Computed values

compound & symmetry & method & result \\
\hline
WMoBeB & No. 38 & DFT-r2SCAN & colour parameter L* 75; a* value -2; CIE 1976 b* coordinate 1; C* (CIELAB color) 2 \\
Rb2KInSb2 & No. 72 & r2SCAN+rVV10 & c-axis electron effective mass 0.39 m₀; electron effective mass along a 0.55 m₀; electron effective mass along the b axis 0.75 m₀ \\
KAuPSe2S & No. 12 & r2SCAN+rVV10 & energy separation between the two highest valence bands 0.22 eV \\
Cs2NaCl3 & Cmcm & DFT-HSE06 & calculated bandgap 6.23 eV \\